DFT results

[PBEsol] TiAgAl2 (No. 99), neutral V_Ag defect, calculated in a cell of 32 atoms: electronic density of states near the Fermi level (within about 0.4 eV) = 0.573 states/eV per atom
[PBEsol] Mg4PbP2As2 (P4/mmm): electronic density of states near the Fermi level (within about 0.4 eV) = 0.496 states/eV per atom
[LDA] Sc4AuZnGa2 (R-3m): electronic density of states near the Fermi level (within about 0.4 eV) = 0.757 states/eV per atom
[rev-vdW-DF2] Mg4Pd2Ag3 (P-3m1): electronic density of states near the Fermi level (within about 0.4 eV) = 0.338 states/eV per atom
[vdW-DF2] Mn2Pd5Sb (Pbam), neutral Sb vacancy, 32-atom cell: electronic density of states near the Fermi level (within about 0.4 eV) = 0.387 states/eV per atom, net magnetic moment of the simulation cell (spin only) = 0.000 μB, max. atomic spin moment m_s = 3.927 μB
[HSE06] fluorite-type PtSn2, Y_Pt defect, 1-in-8 replacement: electronic density of states near the Fermi level (within about 0.4 eV) = 0.325 states/eV per atom
[HSE06] L12 CrPt3, Cd_Pt defect, 1-in-24 replacement: electronic density of states near the Fermi level (within about 0.4 eV) = 0.645 states/eV per atom, spin polarization near the Fermi level = 27.29 %, net magnetic moment of the simulation cell (spin only) = 26.07 μB, max. atomic spin moment m_s = 3.483 μB
[WC] Ta3W2Mo3P8 (No. 6): electronic density of states near the Fermi level (within about 0.4 eV) = 0.401 states/eV per atom
[HSE06] Zr2TiNb3N6 (No. 156), neutral V_Zr defect (site 2 of 2), calculated in a cell of 48 atoms: electronic density of states near the Fermi level (within about 0.4 eV) = 0.277 states/eV per atom
[r2SCAN] LaZn2GaGe (Cmme), Ni substituting for Ge, 1 in 6: electronic density of states near the Fermi level (within about 0.4 eV) = 0.279 states/eV per atom
[r2SCAN+SOC] CoAl2 (No. 123), Zn_Al defect, 1-in-16 replacement: electronic density of states near the Fermi level (within about 0.4 eV) = 0.380 states/eV per atom
[HSE06] Mg3La3Ir2Au (No. 157), neutral Mg_i defect, calculated in a cell of 27 atoms: electronic density of states near the Fermi level (within about 0.4 eV) = 0.519 states/eV per atom